Computed values

Compound & Space group & System & Functional & Result \\
\hline
LaYMn6Si5 & I4mm, tetragonal & - & r2SCAN & net moment 0.00 μB/atom \\
CrO(OH) & P41 & - & r2SCAN+rVV10 & net moment 0.00 μB/atom \\
ordered Mg0.5Zn0.5Te & Pna2_1, orthorhombic & - & r2SCAN+rVV10 & volume 30.7 Å³/atom \\
Y3SbTe2Cl2 & Cmmm, orthorhombic & - & r2SCAN+rVV10 & net moment 0.00 μB/atom \\
CsCl-type NdZn & - & - & r2SCAN & density of Nd d states at the Fermi level 1.71 per eV per Nd atom \\
RbCu2F6 & I4_1/amd, tetragonal & - & r2SCAN & density 4.18 g/cm³; energy above competing phases -23 meV/atom; cohesive energy 3.65 eV/atom; states at Fermi level 0.12 per eV per atom \\
Mn4Au & I4/mmm, tetragonal & - & r2SCAN & net moment 0.00 μB/atom \\
ordered CrAs0.5P1.5 & P2_1, monoclinic & - & r2SCAN & net moment 0.00 μB/atom \\
Na3MgNbO5 & C2/c, monoclinic & - & r2SCAN & energy of formation -2.52 eV/atom \\
LiAlB8 & Cmmm & - & PBE & density 2.07 g/cm³; energy above competing phases 327 meV/atom; cohesive energy 5.35 eV/atom; states at Fermi level 0.17 per eV per atom \\
NiF3 & C2/m, monoclinic & - & r2SCAN+U & calculated least direct gap 0.77 eV \\
BaMgSnS4 & Ama2, orthorhombic & - & r2SCAN & electronic permittivity by r2SCAN 4.49 \\
Cs2RbBiCl6 & Fm-3m, cubic & - & HSE06 & calculated band gap 4.94 eV \\
TiICl2 & C2/m, monoclinic & bands: r2scan & r2SCAN & width W of the frontier d bands 0.84 eV; strongest hopping in the frontier d bands 0.143 eV; dimensions in which the strong hoppings join the ions 2; spread of the frontier d orbitals' levels 0.15 eV \\
NaAg(NO2)2 & Cm, monoclinic & - & HSE06 & calculated band gap 3.45 eV \\
Pt5P2 & C2/c, monoclinic & spin-restricted & PBE & volume 16.5 Å³/atom \\